Calculated properties

With r²SCAN, we obtain for Ru2Cu (I4/mmm) a density of states within about 0.2 eV of the Fermi energy of 0.708 states/eV per atom, a mean Fermi speed of 5.193 10⁵ m/s, a Drude plasma energy ħω_p averaged over directions of 6.532 eV, an ωp (basal plane) of 7.162 eV, an unscreened plasma frequency along c of 5.042 eV and a product of resistivity and electron mean free path, averaged over directions of 6.853 10⁻¹⁶ Ω m². With PBEsol, we obtain for OsAgO4 (I-4) a density of states within about 0.2 eV of the Fermi energy of 0.787 states/eV per atom, a spin polarization near the Fermi level of 41.09 %, a single-crystal elastic constant C11 of 23.91 GPa, a single-crystal elastic constant C12 of -3.68 GPa, a single-crystal elastic constant C13 of 2.21 GPa and a single-crystal elastic constant C33 of 1.03 GPa. With PBEsol, we obtain for Sc3Cu2Zn (P4/mmm) a density of states within about 0.2 eV of the Fermi energy of 0.748 states/eV per atom, a G_VRH of 46.88 GPa, a Young's modulus E in the Hill approximation of 120.4 GPa, a single-crystal elastic constant C11 of 138.3 GPa, a single-crystal elastic constant C12 of 70.10 GPa and a single-crystal elastic constant C13 of 71.69 GPa. Calculations on AuIn2 (Fm-3m) (-1.6% uniaxial strain along [111]) with HSE06 yield a density of states within about 0.2 eV of the Fermi energy of 0.305 states/eV per atom, a mean Fermi speed of 13.72 10⁵ m/s, a strain energy of 1.138 meV atom⁻¹ and a uniaxial stress (tension positive) of -1.131 GPa. With MGGAC, we obtain for BaRu2O6 (P-31m) a density of states within about 0.2 eV of the Fermi energy of 0.616 states/eV per atom. With LAK, we obtain for Hf2CuSn (P4/mmm) a density of states within about 0.2 eV of the Fermi energy of 0.735 states/eV per atom and a mean Fermi speed of 3.997 10⁵ m/s. With PBEsol, we obtain for L12 NbRh3 (biaxially strained by -1% in the (111) plane) a density of states within about 0.2 eV of the Fermi energy of 0.538 states/eV per atom, a mean Fermi speed of 5.416 10⁵ m/s, a strain energy of 5.659 meV atom⁻¹ and an average in-plane normal stress (+ tensile, − compressive) of -6.553 GPa. Calculations on Sc2HfN2 (R-3m) with HSE06+D3(BJ) yield a density of states within about 0.2 eV of the Fermi energy of 0.409 states/eV per atom, a single-crystal elastic constant C11 of 374.1 GPa, a single-crystal elastic constant C12 of 86.16 GPa, a single-crystal elastic constant C13 of 62.22 GPa, a single-crystal elastic constant C33 of 325.9 GPa and a single-crystal elastic constant C44 of -27.57 GPa.